Simulation summary

Formula, Space group, Case, Functional, Remark, Result
LuHf₂TaO₈, I4̄, -, HSE06@PBE, -, calculated minimum direct energy gap 5.982 eV
InGaP2, P3m1, -, PW91, -, E_f -0.30 eV atom⁻¹
HfTaNbN3, I4mm, -, DFT-PBEsol, doubtful: it includes the strain energy of another functional's geometry, E_f -1.38 eV atom⁻¹
V₃Ti₃Al₂C₄, P3m1, +2.25% shear strain between [0001] and [1-100], DFT-PBE, -, density of states within about 0.4 eV of the Fermi energy 0.445 states/eV per atom; elastic strain energy 2.612 meV/atom; shear stress τ 3.139 GPa
Cs3FBr2, P-6m2, -, PET-MAD-S 1.6 (machine-learned potential), -, volume 40.3 Å³/atom
NiMn, R3̄m, +3% biaxial strain in the (0001) plane, DFT-PBEsol, -, density of states within about 0.2 eV of the Fermi energy 1.675 states/eV per atom; ⟨vF⟩ 2.755 10⁵ m/s
MgSiTe₃, -, two-dimensional (2D) nanosheet, DFT-PBE, -, density of states within about 0.2 eV of the Fermi energy 0.397 states/eV per atom
Mo₂S₂SeTe, -, two-dimensional (2D) nanosheet, DFT-HSE06, doubtful, ionization energy 5.19 eV